Simulation summary

DFT-r2SCAN run on Ti2PbSrO6 (#44), under uniaxial strain of +1.5% in the [001] direction finished: elastic strain energy = 1.279 meV atom⁻¹, longitudinal stress in uniaxial tension (+) or compression (−) = 2.174 GPa
MACE-MPA-0 (machine-learned potential) run on InBSb2 (P3m1), -0.8% biaxial strain in the (11-20) plane finished: elastic strain energy = 0.942 meV atom⁻¹, ⟨σ∥⟩ (tension positive) = -0.726 GPa
SevenNet-l3i5 (machine-learned potential) run on w-boron nitride (#186), under uniaxial strain of +3% in the [0001] direction finished: elastic strain energy = 12.38 meV atom⁻¹, longitudinal stress in uniaxial tension (+) or compression (−) = 21.70 GPa
PET-OMAD-S (machine-learned potential) run on tungsten(VI) oxide (#113), +2.4% (001) biaxial strain finished: elastic strain energy = 6.770 meV atom⁻¹, ⟨σ∥⟩ (tension positive) = 2.592 GPa
CHGNet 0.3.0 (machine-learned potential) run on Sr2TiNbO6 (P4/mmm), +1.6% biaxial strain in the (100) plane, other dimensions held finished: elastic strain energy = 6.094 meV atom⁻¹, ⟨σ∥⟩ (tension positive) = 4.570 GPa
DFT-PBE run on AlB2N3 (#8), [001] axis strained by +2%, remaining dimensions unchanged finished: elastic strain energy = 6.482 meV atom⁻¹, longitudinal stress in uniaxial tension (+) or compression (−) = 11.92 GPa
DFT-PBE run on orthorhombic BTO, [100] axis strained by -2.4%, remaining dimensions unchanged finished: elastic strain energy = 7.022 meV atom⁻¹, longitudinal stress in uniaxial tension (+) or compression (−) = -6.815 GPa
CHGNet 0.3.0 (machine-learned potential) run on ordered Ge0.25Si0.75 (#156), +3% (0001) biaxial strain finished: elastic strain energy = 9.995 meV atom⁻¹, ⟨σ∥⟩ (tension positive) = 2.324 GPa
SevenNet-l3i5 (machine-learned potential) run on Ni2Fe2Mn (#107), under uniaxial strain of +1% in the [001] direction finished: elastic strain energy = 0.491 meV atom⁻¹, longitudinal stress in uniaxial tension (+) or compression (−) = 1.588 GPa
DFT-PBE run on CuAu-ordered GaAlN2 (P-4m2), -1.5% biaxial strain in the (110) plane finished: elastic strain energy = 4.362 meV atom⁻¹, ⟨σ∥⟩ (tension positive) = -4.167 GPa
PET-OMAD-S+D3(BJ) (machine-learned potential) run on InGa3SeS3 (P3m1), -3% uniaxial strain along [0001], other dimensions held finished: elastic strain energy = 4.103 meV atom⁻¹, longitudinal stress in uniaxial tension (+) or compression (−) = -2.169 GPa
SevenNet-0 (machine-learned potential) run on ordered Mg0.375Zn0.625O (#156), under uniaxial strain of +2% in the [1-100] direction finished: elastic strain energy = 1.770 meV atom⁻¹, longitudinal stress in uniaxial tension (+) or compression (−) = 2.341 GPa
DFT-PBE run on rhombohedral KNbO3 (R3m), -2% uniaxial strain along [0001] finished: elastic strain energy = 3.360 meV atom⁻¹, longitudinal stress in uniaxial tension (+) or compression (−) = -3.832 GPa
SevenNet-l3i5 (machine-learned potential) run on NbTa2Hf2C5 (#166), -1% (0001) biaxial strain finished: elastic strain energy = 3.665 meV atom⁻¹, ⟨σ∥⟩ (tension positive) = -5.032 GPa
DFT-PBEsol run on ordered Cs2Na0.5Li0.5SbCl6 (#139), under uniaxial strain of -3% in the [001] direction finished: elastic strain energy = 4.962 meV atom⁻¹, longitudinal stress in uniaxial tension (+) or compression (−) = -1.840 GPa
PET-OMat-S (machine-learned potential) run on SnCoNa2O4 (#12), +2% (001) biaxial strain finished: elastic strain energy = 5.435 meV atom⁻¹, ⟨σ∥⟩ (tension positive) = 3.527 GPa
DFT-PBE run on CuAlI4, sheet, -0.5% biaxial strain in its plane finished: elastic strain energy = 0.332 meV atom⁻¹, avg. in-plane σ2D (tension > 0) = -0.216 N/m
MEAM (force field) run on Fe8Co7Ni (P4/mmm), -1% biaxial strain in the (001) plane finished: elastic strain energy = 0.867 meV atom⁻¹, ⟨σ∥⟩ (tension positive) = -1.156 GPa
MACE-MPA-0+D3(BJ) (machine-learned potential) run on beta-indium monoselenide, +1.6% (0001) biaxial strain finished: elastic strain energy = 3.979 meV atom⁻¹, ⟨σ∥⟩ (tension positive) = 1.263 GPa
DFT-r2SCAN run on MoW2TaN4 (#164), -1.6% (0001) biaxial strain (remark: doubtful) finished: elastic strain energy = 12.62 meV atom⁻¹
MACE-MPA-0 (machine-learned potential) run on BiBa3NaO6 (#167), under uniaxial strain of -1% in the [1-100] direction finished: elastic strain energy = 0.482 meV atom⁻¹, longitudinal stress in uniaxial tension (+) or compression (−) = -0.853 GPa
SevenNet-0 (machine-learned potential) run on AlAg (#166), under uniaxial strain of +2.4% in the [0001] direction finished: elastic strain energy = 2.784 meV atom⁻¹, longitudinal stress in uniaxial tension (+) or compression (−) = 2.091 GPa
optB88-vdW run on ordered K2LiAs0.5P0.5 (#38), -1.5% (001) biaxial strain finished: elastic strain energy = 1.571 meV atom⁻¹, ⟨σ∥⟩ (tension positive) = -0.608 GPa
MACE-MPA-0 (machine-learned potential) run on SnCuAg2 (#25), +1% (001) biaxial strain finished: elastic strain energy = 0.904 meV atom⁻¹, ⟨σ∥⟩ (tension positive) = 0.801 GPa
PBE+D3(BJ) run on LaCsNF (#160), under uniaxial strain of +3% in the [11-20] direction finished: elastic strain energy = 5.068 meV atom⁻¹, longitudinal stress in uniaxial tension (+) or compression (−) = 2.338 GPa
MACE-MPA-0 (machine-learned potential) run on Ta2NbV2C5 (#71), under uniaxial strain of +1.2% in the [010] direction finished: elastic strain energy = 2.712 meV atom⁻¹, longitudinal stress in uniaxial tension (+) or compression (−) = 6.803 GPa
DFT-PBE run on Mg2STe (P3m1), +2.4% biaxial strain in the (11-20) plane, other dimensions held finished: elastic strain energy = 9.069 meV atom⁻¹, ⟨σ∥⟩ (tension positive) = 2.066 GPa
Stillinger-Weber (force field) run on Zn4SSe2Te (P3m1), +2.4% biaxial strain in the (0001) plane finished: elastic strain energy = 14.14 meV atom⁻¹, ⟨σ∥⟩ (tension positive) = 3.832 GPa
revTPSS run on ordered Sn0.5Si0.5O2 (#65), -1.5% (001) biaxial strain finished: elastic strain energy = 6.483 meV atom⁻¹, ⟨σ∥⟩ (tension positive) = -6.701 GPa
PET-OMat-S (machine-learned potential) run on Ba6In5N (R-3c), -2.4% biaxial strain in the (11-20) plane finished: elastic strain energy = 6.242 meV atom⁻¹, ⟨σ∥⟩ (tension positive) = -1.181 GPa
MACE-MPA-0 (machine-learned potential) run on ordered W0.5Mo0.5N (#25), under uniaxial strain of -1.2% in the [001] direction finished: elastic strain energy = 2.335 meV atom⁻¹, longitudinal stress in uniaxial tension (+) or compression (−) = -6.390 GPa
MACE-MPA-0 (machine-learned potential) run on Sr2Hf7O16 (R-3), -0.75% biaxial strain in the (0001) plane finished: elastic strain energy = 1.478 meV atom⁻¹, ⟨σ∥⟩ (tension positive) = -2.508 GPa